First-principles data

Compound; Symmetry; Case; Functional; Remark; Substitutional energy [eV]
Nb5Si3; Fmmm; Cr substituting for Si (9-fold site), 1 in 12; HSE06 hybrid DFT; -; 4.55
chalcopyrite silver gallium telluride; -; lutetium substituting for silver (Lu_Ag), 1/8 substitution; BLYP; doubtful; -1.23